Relaxed structures from a DFT study of As substituting for Si at the coincidence interface of Pnma NiSi(010) with Ta-terminated WC-type TaN(0001)

They can include metastable forms and reference structures, such as a clean host or a free molecule. Learned potentials proposed many of the starting structures, and made any amorphous part.

A periodic cell (AsN57Ni72Si71Ta76), relaxed in r2SCAN with the first 58 atoms held:
277
Lattice="5.1101 5.5699 0 -15.3303 11.1397 0 -0.7997 1.3897 23.2833" pbc="T T T"
Ni -5.706 10.782 0.133
Si 3.203 4.311 0.188
Ni 1.537 6.147 0.25
Si -11.714 9.911 0.244
Ni -13.407 11.469 0.21
Si -9.02 13.521 0.212
Ni -1.057 0.913 0.331
Si 0.641 2.353 0.281
Si -1.726 4.547 0.31
Si -9.802 7.371 0.289
Si -7.123 8.72 0.261
Ni -8.191 11.133 0.304
Ni -10.764 12.067 0.304
Ni -5.947 6.6 0.428
Ni -0.877 6.773 0.406
Si -4.217 8.342 0.368
Si -1.801 9.191 0.352
Ni -3.2 11.145 0.428
Ni -3.438 6.082 0.469
Si 0.846 8.458 0.471
N -1.903 2.437 19.924
N 2.139 5.364 19.903
N 0.242 7.666 19.917
N -12.416 11.509 19.925
N -9.488 11.824 19.906
N -6.497 12.125 19.926
N -14.309 13.854 19.919
N -11.359 14.149 19.904
N -8.415 14.457 19.9
N -10.294 16.795 19.917
N -3.801 4.75 19.964
N -0.84 5.051 19.951
N -5.695 7.109 19.98
N -2.747 7.384 19.996
N -10.554 9.184 19.959
N -7.588 9.476 19.951
N -4.634 9.766 19.971
N -1.7 10.045 20.001
N -3.565 12.411 19.983
Ta 1.862 7.042 21.324
Ta -7.904 11.197 21.326
Ta -9.766 13.466 21.331
Ta -0.34 1.745 21.382
Ta 0.819 4.392 21.363
Ta -4.139 6.348 21.449
Ta -1.116 6.737 21.421
Ta -5.986 8.781 21.414
Ta -0.087 9.301 21.376
Ta -4.951 11.445 21.409
Ta -12.706 13.131 21.354
Ta -6.839 13.784 21.362
Ta -11.604 15.769 21.408
Ta -8.736 16.132 21.385
Ta -2.147 4.115 21.474
Ta -7.13 6.185 21.466
Ta -8.928 8.512 21.467
Ta -3.072 9.076 21.471
Ta -10.824 10.837 21.452
Ni -10.8 14.224 1.746
Si -7.133 12.462 1.811
Si -12.504 12.715 1.826
Si -9.956 16.375 1.753
Ni -0.777 3.149 1.948
Ni 1.778 3.718 1.895
Si 0.142 5.346 1.935
Si -9.842 10.752 1.918
Ni -8.216 14.827 1.86
Si 2.62 7.217 1.952
Ni -10.763 8.62 1.971
Ni -3.25 3.9 2.143
Si -4.979 5.386 2.106
Si -7.45 6.958 2.128
Ni -5.748 8.604 2.129
Si -2.352 7.156 2.16
Ni -0.653 8.703 2.225
Ni -8.219 9.206 2.198
Si -4.842 10.79 2.186
Ni -3.185 9.304 2.259
Si 3.487 4.319 3.45
Ni -0.76 0.944 3.459
Si 0.929 2.443 3.547
Ni -13.49 11.401 3.503
Ni -10.9 12.101 3.488
Si -9.21 13.599 3.498
Ni 1.797 5.871 3.619
Si -11.782 9.904 3.568
Ni -8.342 11.414 3.629
Si -1.594 4.414 3.704
Si -9.283 7.984 3.731
Ni -3.312 5.888 3.81
Ni -0.733 6.574 3.761
Si 0.955 8.086 3.783
Si -6.685 9.854 3.805
Ni -5.842 12.064 3.764
Ni -5.864 6.54 3.887
Si -4.206 8.061 3.863
Si -1.591 9.933 3.875
Ni -3.305 11.388 3.863
Ni -10.856 14.209 5.146
Si -9.998 16.39 5.131
Ni 1.937 3.732 5.209
Si 2.822 7.144 5.241
Si -10.008 10.83 5.223
Si -12.524 12.686 5.15
Ni -8.31 14.88 5.209
Ni -0.611 3.085 5.251
Si 0.277 5.268 5.338
Ni -10.891 8.636 5.325
Si -7.469 12.7 5.309
Ni -3.164 3.771 5.415
Ni -8.344 9.294 5.373
Si -4.875 5.264 5.511
Si -7.476 7.121 5.514
Si -2.316 7.149 5.461
Ni -0.623 8.657 5.5
Ni -3.218 9.303 5.53
Si -4.931 10.798 5.485
Ni -5.783 8.63 5.562
Ni -0.682 0.968 6.811
Ni -13.495 11.43 6.819
Si 0.972 2.498 6.914
Ni 1.926 5.86 6.93
Ni -8.48 11.431 6.941
Ni -10.976 12.109 6.879
Si -9.311 13.649 6.875
Si -11.787 15.426 6.877
Si -1.489 4.374 6.995
Ni -0.624 6.551 7.039
Si -9.376 8.016 7.045
Si -11.814 9.908 6.955
Ni -3.228 5.839 7.112
Si 1.071 8.062 7.114
Ni -3.334 11.382 7.149
Ni -5.946 12.097 7.088
Ni -5.857 6.529 7.181
Si -4.154 8.036 7.235
Si -6.841 9.891 7.164
Si -1.616 9.897 7.204
Si -10.014 16.44 8.436
Si -12.539 12.631 8.548
Ni -8.328 14.943 8.525
Ni -0.49 3.202 8.63
Ni 2.008 3.689 8.565
Si 3.026 7.044 8.593
Si -10.04 10.904 8.606
Si -7.651 12.739 8.623
Ni -10.835 14.199 8.59
Ni -3.01 3.779 8.724
Si 0.481 5.332 8.694
Si -2.189 7.035 8.732
Ni -0.534 8.623 8.75
Ni -8.465 9.206 8.687
Si -4.829 5.266 8.801
Si -7.528 7.106 8.832
Ni -5.844 8.631 8.812
Ni -11.024 8.651 8.77
Si -4.968 10.891 8.755
Ni -3.228 9.305 8.898
Ni -13.652 11.473 10.163
Ni 2.294 5.58 10.412
Ni -3.225 5.729 10.406
Ni -11.107 12.145 10.358
Si 0.863 2.564 10.461
Si -1.193 4.696 10.485
Ni -5.858 6.544 10.455
Ni 0.075 6.546 10.53
Si -9.794 7.692 10.506
Si -12.051 9.938 10.516
Ni -6.494 11.967 10.512
Si -12.061 14.544 10.5
Si -9.473 14.719 10.482
Si 4.508 5.981 10.595
Si -4.218 7.965 10.593
Si -7.314 9.705 10.612
Si -1.532 10.036 10.592
Ni -3.228 11.553 10.595
Si -8.812 12.18 10.643
Ni -1.712 2.448 10.653
As 1.095 8.61 10.679
Ni -9.715 9.958 10.696
Ni -1.999 7.891 10.775
Ni -5.046 9.982 10.758
Ta 0.718 4.399 12.647
Ta -12.737 13.167 12.633
Ta 1.793 6.973 12.715
Ta -13.798 10.522 12.688
Ta -9.755 13.476 12.725
Ta -6.713 13.801 12.663
Ta -11.654 15.825 12.737
Ta -0.354 1.754 12.792
Ta -2.309 4.082 12.765
Ta -7.025 6.122 12.796
Ta -4.103 6.428 12.782
Ta -1.196 6.633 12.774
Ta -8.816 8.506 12.771
Ta -5.959 8.752 12.77
Ta -3.062 9.163 12.758
Ta -0.123 9.361 12.774
Ta -10.805 10.903 12.767
Ta -7.835 11.161 12.783
Ta -4.905 11.482 12.773
N -1.947 2.405 14.196
N 1.017 2.725 14.172
N -3.857 4.767 14.244
N -0.885 5.03 14.201
N 2.083 5.346 14.162
N -8.636 6.833 14.238
N -2.766 7.419 14.217
N 0.185 7.677 14.193
N -10.509 9.185 14.179
N -7.537 9.474 14.236
N -4.64 9.776 14.224
N -12.427 11.507 14.162
N -9.44 11.817 14.212
N -6.478 12.128 14.205
N -11.369 14.147 14.158
N -8.364 14.454 14.159
N -10.276 16.785 14.189
N -5.688 7.112 14.252
N -1.689 10.052 14.25
Ta -0.332 1.736 15.62
Ta -2.224 4.073 15.636
Ta 0.74 4.37 15.592
Ta -1.149 6.713 15.639
Ta 1.812 7.008 15.61
Ta -8.923 8.496 15.644
Ta -10.812 10.837 15.62
Ta -7.844 11.139 15.636
Ta -12.704 13.173 15.586
Ta -9.736 13.476 15.604
Ta -6.77 13.778 15.601
Ta -11.629 15.806 15.604
Ta -8.664 16.109 15.598
Ta -7.052 6.144 15.674
Ta -4.1 6.429 15.664
Ta -5.971 8.786 15.66
Ta -3.026 9.07 15.659
Ta -0.072 9.352 15.652
Ta -4.891 11.429 15.651
N 2.093 5.349 17.042
N -12.427 11.516 17.045
N -14.308 13.861 17.044
N -11.354 14.151 17.037
N -8.389 14.455 17.041
N -10.275 16.785 17.049
N -1.94 2.423 17.062
N -3.826 4.762 17.096
N -0.866 5.054 17.072
N -5.703 7.116 17.112
N -2.752 7.406 17.104
N 0.206 7.694 17.075
N -10.542 9.18 17.066
N -7.581 9.47 17.087
N -4.623 9.76 17.102
N -1.674 10.044 17.111
N -9.467 11.814 17.057
N -6.502 12.118 17.069
N -3.547 12.405 17.103
Ta -0.327 1.744 18.496
Ta -2.207 4.082 18.532
Ta 0.753 4.377 18.496
Ta -1.137 6.715 18.53
Ta 1.83 7.015 18.489
Ta -8.934 8.497 18.541
Ta -5.977 8.78 18.544
Ta -0.06 9.353 18.533
Ta -10.822 10.834 18.515
Ta -7.86 11.133 18.502
Ta -4.9 11.426 18.535
Ta -12.703 13.176 18.483
Ta -9.747 13.476 18.478
Ta -6.783 13.777 18.503
Ta -11.626 15.814 18.491
Ta -8.667 16.11 18.493
Ta -7.055 6.139 18.563
Ta -4.094 6.423 18.556
Ta -3.019 9.065 18.562

A periodic cell (AsN57Ni72Si71Ta76), relaxed in r2SCAN with the first 58 atoms held:
277
Lattice="5.1101 5.5699 0 -15.3303 11.1397 0 -0.7997 1.3897 23.2833" pbc="T T T"
Ni -5.706 10.782 0.133
Si 3.203 4.311 0.188
Ni 1.537 6.147 0.25
Si -11.714 9.911 0.244
Ni -13.407 11.469 0.21
Si -9.02 13.521 0.212
Ni -1.057 0.913 0.331
Si 0.641 2.353 0.281
Si -1.726 4.547 0.31
Si -9.802 7.371 0.289
Si -7.123 8.72 0.261
Ni -8.191 11.133 0.304
Ni -10.764 12.067 0.304
Ni -5.947 6.6 0.428
Ni -0.877 6.773 0.406
Si -4.217 8.342 0.368
Si -1.801 9.191 0.352
Ni -3.2 11.145 0.428
Ni -3.438 6.082 0.469
Si 0.846 8.458 0.471
N -1.903 2.437 19.924
N 2.139 5.364 19.903
N 0.242 7.666 19.917
N -12.416 11.509 19.925
N -9.488 11.824 19.906
N -6.497 12.125 19.926
N -14.309 13.854 19.919
N -11.359 14.149 19.904
N -8.415 14.457 19.9
N -10.294 16.795 19.917
N -3.801 4.75 19.964
N -0.84 5.051 19.951
N -5.695 7.109 19.98
N -2.747 7.384 19.996
N -10.554 9.184 19.959
N -7.588 9.476 19.951
N -4.634 9.766 19.971
N -1.7 10.045 20.001
N -3.565 12.411 19.983
Ta 1.862 7.042 21.324
Ta -7.904 11.197 21.326
Ta -9.766 13.466 21.331
Ta -0.34 1.745 21.382
Ta 0.819 4.392 21.363
Ta -4.139 6.348 21.449
Ta -1.116 6.737 21.421
Ta -5.986 8.781 21.414
Ta -0.087 9.301 21.376
Ta -4.951 11.445 21.409
Ta -12.706 13.131 21.354
Ta -6.839 13.784 21.362
Ta -11.604 15.769 21.408
Ta -8.736 16.132 21.385
Ta -2.147 4.115 21.474
Ta -7.13 6.185 21.466
Ta -8.928 8.512 21.467
Ta -3.072 9.076 21.471
Ta -10.824 10.837 21.452
Ni -10.798 14.221 1.745
Si -9.953 16.371 1.749
Si -7.131 12.459 1.813
Si -12.503 12.713 1.826
Ni -0.776 3.148 1.947
Ni 1.777 3.716 1.892
Si 0.139 5.342 1.93
Si 2.619 7.22 1.948
Si -9.841 10.751 1.919
Ni -8.214 14.824 1.86
Ni -10.762 8.62 1.971
Ni -3.25 3.901 2.14
Si -4.978 5.386 2.105
Si -7.453 6.957 2.127
Ni -5.75 8.604 2.128
Si -2.356 7.155 2.159
Ni -0.655 8.702 2.225
Ni -8.219 9.204 2.2
Si -4.844 10.789 2.186
Ni -3.188 9.303 2.256
Ni -0.759 0.94 3.447
Si 3.487 4.316 3.445
Si 0.929 2.438 3.543
Ni -13.488 11.397 3.503
Ni -10.899 12.098 3.49
Si -9.207 13.595 3.498
Ni 1.793 5.867 3.605
Si -11.78 9.901 3.57
Ni -8.341 11.41 3.632
Si -1.597 4.41 3.703
Si -9.284 7.982 3.733
Ni -3.313 5.884 3.812
Ni -0.734 6.572 3.753
Si 0.957 8.086 3.78
Si -6.685 9.85 3.808
Ni -5.841 12.06 3.768
Ni -5.867 6.539 3.884
Si -4.207 8.06 3.863
Si -1.597 9.937 3.867
Ni -3.308 11.387 3.865
Ni -10.854 14.204 5.141
Si -9.995 16.383 5.123
Ni -0.609 3.08 5.247
Ni 1.936 3.729 5.199
Si 2.823 7.136 5.226
Si -10.007 10.826 5.225
Si -12.525 12.684 5.151
Ni -8.307 14.877 5.21
Si 0.274 5.27 5.332
Ni -10.89 8.632 5.327
Si -7.468 12.696 5.312
Ni -3.165 3.766 5.428
Ni -8.343 9.287 5.376
Si -4.882 5.261 5.509
Si -7.471 7.11 5.521
Si -2.319 7.148 5.453
Ni -0.633 8.656 5.481
Ni -3.217 9.299 5.533
Si -4.93 10.793 5.488
Ni -5.783 8.623 5.565
Ni -0.665 0.946 6.784
Ni -13.488 11.435 6.827
Si 0.967 2.515 6.92
Ni 1.9 5.847 6.901
Ni -8.482 11.425 6.941
Ni -10.976 12.108 6.883
Si -9.311 13.646 6.877
Si -11.798 15.409 6.87
Si -1.469 4.388 6.984
Ni -0.634 6.554 7.049
Si -9.373 8.005 7.045
Si -11.81 9.905 6.958
Ni -3.228 5.838 7.098
Si 1.02 8.074 7.092
Ni -5.944 12.091 7.09
Ni -5.855 6.51 7.195
Si -4.16 8.03 7.235
Si -6.842 9.888 7.166
Si -1.608 9.869 7.224
Ni -3.327 11.366 7.155
Si -10.004 16.419 8.429
Si -12.54 12.653 8.543
Ni -8.32 14.933 8.522
Ni 1.998 3.709 8.573
As 3.031 7.098 8.59
Si -10.037 10.897 8.609
Si -7.65 12.73 8.624
Ni -10.836 14.207 8.597
Ni -0.468 3.294 8.681
Ni -3.028 3.782 8.681
Si -2.219 7.041 8.723
Ni -8.466 9.195 8.69
Si -4.825 5.228 8.806
Si 0.489 5.4 8.753
Si -7.531 7.096 8.833
Ni -11.019 8.638 8.774
Ni -5.848 8.627 8.809
Ni -0.501 8.589 8.812
Si -4.965 10.877 8.755
Ni -3.22 9.284 8.901
Ni -13.635 11.467 10.141
Ni 2.322 5.614 10.443
Ni -3.248 5.652 10.43
Ni -5.874 6.533 10.436
Ni -11.106 12.143 10.355
Si 0.879 2.557 10.473
Si -1.157 4.776 10.533
Si -9.764 7.665 10.501
Si -12.045 9.932 10.512
Ni -6.491 11.969 10.512
Si -12.064 14.563 10.504
Si -9.461 14.712 10.479
Ni 0.136 6.693 10.593
Si -4.243 7.956 10.593
Si -7.32 9.7 10.615
Si -1.468 9.987 10.619
Ni -3.213 11.496 10.571
Si -8.815 12.168 10.644
Si -10.769 17.112 10.637
Ni -1.7 2.499 10.685
Si 1.168 8.776 10.668
Ni -9.718 9.94 10.699
Ni -2.037 7.84 10.778
Ni -5.059 9.977 10.761
Ta -12.732 13.175 12.633
Ta 0.722 4.407 12.652
Ta 1.793 6.997 12.707
Ta -13.804 10.529 12.684
Ta -9.755 13.48 12.723
Ta -6.711 13.804 12.661
Ta -11.651 15.832 12.748
Ta -0.35 1.77 12.806
Ta -2.307 4.085 12.769
Ta -7.03 6.114 12.787
Ta -4.104 6.428 12.779
Ta -1.194 6.638 12.787
Ta -8.82 8.51 12.775
Ta -5.965 8.751 12.773
Ta -3.072 9.156 12.755
Ta -0.126 9.329 12.778
Ta -10.807 10.906 12.766
Ta -7.834 11.162 12.783
Ta -4.903 11.482 12.77
N -1.948 2.413 14.2
N 1.021 2.732 14.177
N -3.858 4.763 14.239
N -0.88 5.035 14.208
N 2.085 5.358 14.162
N -8.637 6.833 14.237
N -5.689 7.108 14.247
N -2.769 7.417 14.219
N 0.186 7.668 14.202
N -10.509 9.187 14.179
N -7.538 9.474 14.238
N -4.643 9.775 14.222
N -1.695 10.051 14.245
N -12.427 11.51 14.161
N -9.439 11.819 14.21
N -6.477 12.129 14.204
N -11.368 14.15 14.16
N -8.364 14.459 14.156
N -10.274 16.791 14.194
Ta -0.331 1.74 15.625
Ta -2.224 4.075 15.639
Ta 0.743 4.375 15.595
Ta -1.15 6.714 15.645
Ta 1.812 7.011 15.612
Ta -8.923 8.497 15.645
Ta -10.811 10.839 15.619
Ta -7.844 11.14 15.636
Ta -4.892 11.429 15.649
Ta -12.702 13.176 15.588
Ta -9.735 13.478 15.603
Ta -6.77 13.78 15.6
Ta -11.628 15.81 15.607
Ta -8.663 16.112 15.598
Ta -7.054 6.143 15.671
Ta -4.102 6.427 15.662
Ta -5.972 8.784 15.66
Ta -3.028 9.07 15.658
Ta -0.074 9.352 15.652
N 2.094 5.351 17.044
N -12.426 11.517 17.045
N -14.306 13.863 17.046
N -11.353 14.153 17.038
N -8.388 14.456 17.041
N -1.939 2.425 17.064
N -3.828 4.762 17.096
N -0.866 5.056 17.075
N -5.704 7.115 17.111
N -2.754 7.405 17.104
N 0.206 7.696 17.077
N -10.542 9.181 17.066
N -7.581 9.471 17.087
N -4.624 9.76 17.101
N -1.676 10.044 17.11
N -9.467 11.815 17.056
N -6.502 12.118 17.068
N -3.547 12.405 17.102
N -10.273 16.788 17.05
Ta -0.326 1.744 18.497
Ta -2.207 4.083 18.534
Ta 0.753 4.378 18.497
Ta -1.137 6.716 18.532
Ta 1.83 7.016 18.49
Ta -8.934 8.497 18.541
Ta -5.977 8.78 18.544
Ta -0.061 9.354 18.533
Ta -10.822 10.835 18.514
Ta -7.859 11.133 18.502
Ta -4.9 11.426 18.535
Ta -12.702 13.177 18.483
Ta -9.747 13.476 18.478
Ta -6.783 13.777 18.502
Ta -11.625 15.815 18.492
Ta -8.667 16.111 18.493
Ta -7.055 6.139 18.562
Ta -4.095 6.424 18.556
Ta -3.02 9.065 18.561

A periodic cell (AsN57Ni72Si71Ta76), relaxed in r2SCAN with the first 58 atoms held:
277
Lattice="5.1101 5.5699 0 -15.3303 11.1397 0 -0.7997 1.3897 23.2833" pbc="T T T"
Ni -5.706 10.782 0.133
Si 3.203 4.311 0.188
Ni 1.537 6.147 0.25
Si -11.714 9.911 0.244
Ni -13.407 11.469 0.21
Si -9.02 13.521 0.212
Ni -1.057 0.913 0.331
Si 0.641 2.353 0.281
Si -1.726 4.547 0.31
Si -9.802 7.371 0.289
Si -7.123 8.72 0.261
Ni -8.191 11.133 0.304
Ni -10.764 12.067 0.304
Ni -5.947 6.6 0.428
Ni -0.877 6.773 0.406
Si -4.217 8.342 0.368
Si -1.801 9.191 0.352
Ni -3.2 11.145 0.428
Ni -3.438 6.082 0.469
Si 0.846 8.458 0.471
N -1.903 2.437 19.924
N 2.139 5.364 19.903
N 0.242 7.666 19.917
N -12.416 11.509 19.925
N -9.488 11.824 19.906
N -6.497 12.125 19.926
N -14.309 13.854 19.919
N -11.359 14.149 19.904
N -8.415 14.457 19.9
N -10.294 16.795 19.917
N -3.801 4.75 19.964
N -0.84 5.051 19.951
N -5.695 7.109 19.98
N -2.747 7.384 19.996
N -10.554 9.184 19.959
N -7.588 9.476 19.951
N -4.634 9.766 19.971
N -1.7 10.045 20.001
N -3.565 12.411 19.983
Ta 1.862 7.042 21.324
Ta -7.904 11.197 21.326
Ta -9.766 13.466 21.331
Ta -0.34 1.745 21.382
Ta 0.819 4.392 21.363
Ta -4.139 6.348 21.449
Ta -1.116 6.737 21.421
Ta -5.986 8.781 21.414
Ta -0.087 9.301 21.376
Ta -4.951 11.445 21.409
Ta -12.706 13.131 21.354
Ta -6.839 13.784 21.362
Ta -11.604 15.769 21.408
Ta -8.736 16.132 21.385
Ta -2.147 4.115 21.474
Ta -7.13 6.185 21.466
Ta -8.928 8.512 21.467
Ta -3.072 9.076 21.471
Ta -10.824 10.837 21.452
Ni -10.799 14.222 1.743
Si -7.133 12.459 1.812
Si -12.502 12.713 1.826
Si -9.954 16.372 1.751
Ni -0.777 3.148 1.948
Ni 1.778 3.717 1.894
Si 0.142 5.344 1.933
Si -9.843 10.751 1.919
Ni -8.215 14.824 1.86
Si 2.618 7.217 1.952
Ni -10.764 8.619 1.971
Ni -3.25 3.899 2.143
Si -4.978 5.383 2.105
Si -7.453 6.957 2.127
Ni -5.75 8.602 2.128
Si -2.357 7.154 2.159
Ni -0.655 8.701 2.224
Ni -8.221 9.203 2.199
Si -4.844 10.787 2.186
Ni -3.187 9.302 2.26
Si 3.489 4.317 3.447
Ni -0.757 0.942 3.452
Si 0.933 2.441 3.545
Ni -13.489 11.399 3.503
Ni -10.901 12.098 3.49
Si -9.211 13.597 3.498
Ni 1.797 5.87 3.62
Si -11.783 9.9 3.57
Ni -8.344 11.41 3.63
Si -1.597 4.413 3.704
Si -9.285 7.98 3.732
Ni -3.315 5.882 3.814
Ni -0.735 6.573 3.752
Si 0.952 8.087 3.785
Si -6.687 9.851 3.805
Ni -5.844 12.06 3.766
Ni -5.868 6.535 3.884
Si -4.209 8.056 3.862
Si -1.595 9.93 3.873
Ni -3.307 11.385 3.864
Ni -10.857 14.204 5.143
Si -9.997 16.386 5.128
Ni -0.604 3.084 5.243
Ni 1.937 3.733 5.209
Si 2.833 7.149 5.228
Si -10.01 10.825 5.224
Si -12.528 12.685 5.153
Ni -8.311 14.877 5.211
Si 0.268 5.27 5.338
Ni -10.893 8.631 5.327
Si -7.471 12.696 5.311
Ni -3.168 3.766 5.426
Ni -8.345 9.287 5.375
Si -4.883 5.259 5.513
Si -7.474 7.11 5.519
Si -2.318 7.141 5.46
Ni -0.632 8.649 5.497
Ni -3.221 9.299 5.527
Si -4.933 10.794 5.486
Ni -5.787 8.623 5.562
Ni -0.68 0.961 6.801
Ni -13.496 11.433 6.824
Si 0.961 2.508 6.923
Ni 1.936 5.859 6.899
Ni -8.485 11.425 6.941
Ni -10.979 12.106 6.881
Si -9.316 13.646 6.877
Si -11.787 15.419 6.874
Si -1.473 4.37 6.992
Si -9.377 8.007 7.045
Si -11.816 9.903 6.959
Ni -3.232 5.827 7.105
Ni -0.635 6.542 7.066
Si 1.05 8.038 7.097
Ni -5.949 12.094 7.088
Ni -5.86 6.512 7.197
Si -4.171 8.036 7.227
Si -6.845 9.889 7.164
Si -1.614 9.878 7.218
Ni -3.333 11.371 7.153
Si -10.02 16.437 8.431
Si -12.541 12.64 8.548
Ni -8.332 14.936 8.522
Ni -0.468 3.225 8.641
Ni 1.999 3.705 8.576
Si 3.017 7.066 8.581
Si -10.044 10.894 8.609
Si -7.657 12.733 8.623
Ni -10.841 14.204 8.596
Ni -3.036 3.736 8.658
Si 0.56 5.432 8.723
Si -2.252 7.092 8.692
Ni -8.47 9.196 8.689
Si -4.823 5.219 8.8
Si -7.533 7.099 8.832
Ni -11.025 8.636 8.777
Ni -5.852 8.632 8.81
Ni -0.515 8.589 8.788
Si -4.975 10.884 8.755
Ni -3.229 9.298 8.893
Ni -13.646 11.448 10.144
Ni 2.301 5.611 10.418
Ni -3.229 5.674 10.396
Ni -5.871 6.54 10.429
Ni -11.11 12.136 10.357
Si 0.906 2.521 10.456
Si -9.766 7.665 10.502
Si -12.047 9.923 10.515
Ni -6.495 11.972 10.51
Si -12.068 14.566 10.504
Si -9.477 14.72 10.481
Ni -1.766 2.443 10.635
As -1.114 4.746 10.589
Si 4.516 6.002 10.597
Ni 0.154 6.735 10.594
Si -4.24 7.963 10.591
Si 1.135 8.782 10.644
Si -7.322 9.702 10.614
Si -1.462 9.998 10.617
Ni -3.213 11.499 10.571
Si -8.819 12.172 10.643
Ni -9.718 9.94 10.7
Ni -2.033 7.856 10.772
Ni -5.06 9.981 10.762
Ta -12.728 13.173 12.635
Ta 0.728 4.4 12.653
Ta 1.793 6.993 12.703
Ta -13.798 10.527 12.684
Ta -9.752 13.481 12.722
Ta -6.71 13.804 12.662
Ta -11.649 15.834 12.738
Ta -0.355 1.767 12.793
Ta -2.32 4.079 12.771
Ta -7.029 6.114 12.786
Ta -4.104 6.429 12.776
Ta -1.197 6.657 12.797
Ta -8.819 8.511 12.775
Ta -5.964 8.751 12.77
Ta -3.071 9.159 12.754
Ta -0.125 9.33 12.777
Ta -10.803 10.906 12.766
Ta -7.833 11.163 12.782
Ta -4.903 11.484 12.77
N -1.949 2.411 14.198
N 1.021 2.73 14.172
N -3.859 4.762 14.24
N -0.881 5.035 14.205
N 2.086 5.356 14.16
N -8.636 6.833 14.237
N -5.686 7.108 14.245
N -2.769 7.418 14.22
N 0.186 7.669 14.205
N -10.508 9.188 14.18
N -7.537 9.475 14.237
N -4.642 9.776 14.221
N -1.695 10.052 14.245
N -12.425 11.51 14.161
N -9.438 11.819 14.211
N -6.477 12.129 14.204
N -11.366 14.151 14.158
N -8.362 14.459 14.157
N -10.273 16.793 14.187
Ta -0.33 1.74 15.62
Ta -2.224 4.075 15.639
Ta 0.743 4.374 15.594
Ta -1.15 6.713 15.646
Ta 1.813 7.01 15.611
Ta -8.922 8.497 15.645
Ta -10.81 10.839 15.619
Ta -7.843 11.14 15.636
Ta -4.891 11.43 15.649
Ta -12.701 13.176 15.587
Ta -9.735 13.479 15.603
Ta -6.769 13.78 15.601
Ta -11.627 15.81 15.604
Ta -8.662 16.112 15.597
Ta -7.053 6.143 15.67
Ta -4.102 6.427 15.661
Ta -5.971 8.785 15.659
Ta -3.027 9.07 15.659
Ta -0.074 9.352 15.653
N 2.094 5.351 17.043
N -12.426 11.518 17.044
N -14.306 13.862 17.044
N -11.352 14.153 17.036
N -8.388 14.456 17.04
N -10.273 16.788 17.048
N -1.939 2.424 17.063
N -3.827 4.762 17.096
N -0.865 5.055 17.074
N -5.703 7.115 17.11
N -2.754 7.406 17.105
N 0.206 7.695 17.078
N -10.541 9.181 17.066
N -7.58 9.471 17.087
N -4.624 9.76 17.101
N -1.676 10.044 17.11
N -9.466 11.815 17.056
N -6.501 12.119 17.069
N -3.546 12.405 17.101
Ta -0.326 1.744 18.496
Ta -2.207 4.083 18.533
Ta 0.754 4.378 18.496
Ta -1.137 6.716 18.532
Ta 1.831 7.015 18.49
Ta -8.934 8.497 18.54
Ta -5.977 8.78 18.544
Ta -0.061 9.354 18.533
Ta -10.821 10.835 18.514
Ta -7.859 11.133 18.502
Ta -4.9 11.426 18.535
Ta -12.702 13.177 18.483
Ta -9.747 13.476 18.478
Ta -6.783 13.777 18.502
Ta -11.625 15.815 18.491
Ta -8.666 16.111 18.492
Ta -7.055 6.139 18.562
Ta -4.095 6.424 18.556
Ta -3.02 9.065 18.562
